Calculated properties

In1 S1 Te1 Y1 (space group No. 160)
functional: r2SCAN+rVV10
G: 16.4 GPa
modulus of elasticity in tension: 42.0 GPa
Poisson coefficient: 0.28
crystal density: 5.07 g/cm3
hydrostatic bulk modulus: 30.2 GPa
A<sub>U</sub>: 0.45

Al1 H1 O4 Sr3 (space group No. 140)
functional: r2SCAN
G: 60.3 GPa
modulus of elasticity in tension: 149 GPa
Poisson coefficient: 0.23
crystal density: 4.65 g/cm3
hydrostatic bulk modulus: 91.6 GPa
A<sub>U</sub>: 0.25

palladium aluminum chromium sulfide (PdAlCr<sub>4</sub>S<sub>8</sub>) (space group No. 119)
functional: r2SCAN
G: 41.5 GPa
modulus of elasticity in tension: 109 GPa
Poisson coefficient: 0.31
crystal density: 3.99 g/cm3
hydrostatic bulk modulus: 95.7 GPa
A<sub>U</sub>: 0.07

Ti-V-Mo compound Ti<sub>2</sub>VMo<sub>5</sub> (space group No. 139)
functional: r2SCAN
G: 41.2 GPa
modulus of elasticity in tension: 116 GPa
Poisson coefficient: 0.41
crystal density: 8.52 g/cm3
hydrostatic bulk modulus: 217 GPa
A<sub>U</sub>: 2.1

La1 Mn1 O6 Sb1 (space group No. 149)
functional: r2SCAN+U
G: 61.0 GPa
modulus of elasticity in tension: 161 GPa
Poisson coefficient: 0.32
crystal density: 5.74 g/cm3
hydrostatic bulk modulus: 147 GPa
A<sub>U</sub>: 0.84

titanium palladium arsenide (Ti<sub>3</sub>Pd<sub>4</sub>As<sub>4</sub>) (space group No. 121)
functional: r2SCAN
G: 32.7 GPa
modulus of elasticity in tension: 90.3 GPa
Poisson coefficient: 0.38
crystal density: 7.09 g/cm3
hydrostatic bulk modulus: 127 GPa
A<sub>U</sub>: 1.7

Co-Ni-Ir compound Co<sub>2</sub>Ni<sub>2</sub>Ir<sub>5</sub> (space group No. 12)
functional: r2SCAN
G: 139 GPa
modulus of elasticity in tension: 359 GPa
Poisson coefficient: 0.29
crystal density: 17.1 g/cm3
hydrostatic bulk modulus: 283 GPa
A<sub>U</sub>: 0.65

Li2ZrF6 (space group P21/c)
functional: r2SCAN
G: 30.2 GPa
modulus of elasticity in tension: 78.8 GPa
Poisson coefficient: 0.30
crystal density: 3.83 g/cm3
hydrostatic bulk modulus: 64.9 GPa
A<sub>U</sub>: 0.36